Simulation summary

We ran PBEsol on ordered Cd0.5Zn0.5S (space group P-4m2) and found that its elastic stiffness c33 is 92.60 GPa, its elastic stiffness c44 is 33.76 GPa, its Poisson's ratio (Voigt–Reuss–Hill average) is 0.346, its longitudinal wave speed cL in a polycrystal is 4.710 km/s, its speed of sound (shear waves, polycrystal) is 2.286 km/s and its Debye temperature from elastic constants is 273.8 K.